DFT results

bare Mo(110) surface, ordered monolayer of the thiol C12H10S (R-SH → RS* + ½ H2, R = biphenyl-4-yl), grafting density 4.09 molecules/nm², 2 per simulation cell; optB88-vdW on rev-vdW-DF2 geometries (remark: not checked against measurements); energy of reaction per attached molecule starting from the unfunctionalised substrate and the gas (negative if downhill) -3.29 eV
bare W(110) surface, ordered monolayer of the phosphonic acid C18H39O3P (R-PO(OH)2 → RPO3* + H2, R = octadecyl), grafting density 4.04 molecules/nm², 2 per simulation cell; r2SCAN+rVV10 on rev-vdW-DF2 geometries (remark: not checked against measurements); energy of reaction per attached molecule starting from the unfunctionalised substrate and the gas (negative if downhill) -5.01 eV; work function of the unfunctionalized surface 5.02 eV
bare Cu(111) surface, ordered monolayer of the thiol C18H38S (R-SH → RS* + ½ H2, R = octadecyl), grafting density 3.64 molecules/nm², 1 per simulation cell; r2SCAN+rVV10 on rev-vdW-DF2 geometries (remark: not checked against measurements; without the metal adatoms that real thiolates bind); energy of reaction per attached molecule starting from the unfunctionalised substrate and the gas (negative if downhill) -2.89 eV
bare α-Al2O3(0001) slab, ordered monolayer of the alcohol C12H26O (R-OH → RO* + H*, R = dodecyl, H* on a surface anion), grafting density 5.11 molecules/nm², 1 per simulation cell; rev-vdW-DF2 (remark: not checked against measurements); energy of reaction per attached molecule starting from the unfunctionalised substrate and the gas (negative if downhill) -2.52 eV; grafting energy per unit area from the vapour onto the ungrafted surface (negative = favourable) -12.9 eV/nm²
clean monoclinic HfO2(001), ordered monolayer of the phosphonic acid C12H27O3P (R-PO(OH)2 → RPO3H* + H*, R = dodecyl, H* on a surface anion), grafting density 3.79 molecules/nm², 1 per simulation cell; BEEF-vdW on rev-vdW-DF2 geometries (remark: not checked against measurements; includes a rearrangement of the surface); energy of reaction per attached molecule starting from the unfunctionalised substrate and the gas (negative if downhill) -3.31 eV
unfunctionalized Cu2O(111), ordered monolayer of the thiol C8H18S (R-SH → RS* + H*, R = octyl, H* on a surface anion), grafting density 4.84 molecules/nm², 3 per simulation cell; rev-vdW-DF2 (remark: not checked against measurements; a non-stoichiometric surface may be more stable; the molecules pull a cation off the surface, and may etch it); energy of reaction per attached molecule starting from the unfunctionalised substrate and the gas (negative if downhill) -2.26 eV; grafting energy per unit area from the vapour onto the ungrafted surface (negative = favourable) -10.9 eV/nm²
clean monoclinic WO3(001), ordered monolayer of the phosphonic acid C6H7O3P (R-PO(OH)2 → RPO3H* + H*, R = phenyl, H* on a surface anion), grafting density 3.69 molecules/nm², 2 per simulation cell; r2SCAN+rVV10 on rev-vdW-DF2 geometries (remark: not checked against measurements; protons moved, so the layer isn't quite the equation's product); energy of reaction per attached molecule starting from the unfunctionalised substrate and the gas (negative if downhill) -2.38 eV
unfunctionalized TiN(100), ordered monolayer of the amine C6H7N (R-NH2 → RNH2*, R = phenyl), grafting density 3.74 molecules/nm², 1 per simulation cell; rev-vdW-DF2 (remark: not checked against measurements); energy of reaction per attached molecule starting from the unfunctionalised substrate and the gas (negative if downhill) -1.11 eV; grafting energy per unit area from the vapour onto the ungrafted surface (negative = favourable) -4.1 eV/nm²; work function of the unfunctionalized surface 3.20 eV
OH-terminated α-quartz SiO2(0001) with 9.7 geminal OH groups per nm², ordered monolayer of the silanetriol C11H24O3Si (O-H* + R-Si(OH)3 → O-Si(OH)2R* + H2O, R = undec-10-enyl), grafting density 3.25 molecules/nm², 2 per simulation cell; BEEF-vdW on rev-vdW-DF2 geometries (remark: not checked against measurements; the silanes aren't cross-linked; includes a rearrangement of the surface); energy of reaction per attached molecule starting from the unfunctionalised substrate and the gas (negative if downhill) -0.84 eV
bare Co(0001), ordered monolayer of the thiol C2H6S (R-SH → RS* + ½ H2, R = ethyl), 5.44 molecules per nm², 2 per cell; rev-vdW-DF2 (remark: not checked against measurements); energy of reaction per attached molecule starting from the unfunctionalised substrate and the gas (negative if downhill) -1.77 eV; grafting energy per unit area from the vapour onto the ungrafted surface (negative = favourable) -9.6 eV/nm²; work function of the unfunctionalized surface 5.23 eV
bare (101) surface of anatase TiO2, ordered monolayer of the carboxylic acid C12H24O2 (R-COOH → RCOO* + H*, R = undecyl, H* on a surface anion), grafting density 2.58 molecules/nm², 1 per simulation cell; r2SCAN+rVV10 on rev-vdW-DF2 geometries (remark: not checked against measurements); energy of reaction per attached molecule starting from the unfunctionalised substrate and the gas (negative if downhill) -2.27 eV